trigonal GaBNP (P3m1) (at p = 4 GPa) was studied in MN12-SX, where its computed smallest direct gap equals 1.349 eV.